r2SCAN+rVV10 predicts that the reaction SiH2Cl2(g) → SiHCl2* + H* (dissociative adsorption) at the two atoms of one dimer (bare Ge and bare Ge) on 2×1 reconstruction of the clean Si(001) surface (2.36 nm² supercell) has a R(Si-Ge) in the transition-state geometry, new bond of 2.67 Å, a R(H-Ge) in the transition-state geometry, new bond of 1.71 Å, a d(Si–H) at the TS (bond cleaved) of 1.70 Å and a lower bound on the magnitude of the imaginary frequency at the transition state of 97 1/cm.